Compound	Space group	Method	Result
Ag2In2STeSe2	C2	DFT-r2SCAN	harmonic mean of the directional hole effective masses 0.195 m_e; Hill-averaged shear modulus G_H 14.20 GPa; aggregate Young's modulus Y (VRH) 38.80 GPa; alloy formation enthalpy from the C2 parent compounds Ag₂In₂STe₃ and Ag₂In₂SSe₃ 3.697 meV/atom; Voigt-Reuss-Hill Poisson ratio ν_VRH 0.366; longitudinal wave speed c_L in a polycrystal 3.483 km/s
trigonal Pb₆STe₅	P3̄m1, #164	DFT-HSE06	theoretical smallest direct gap 1.051 eV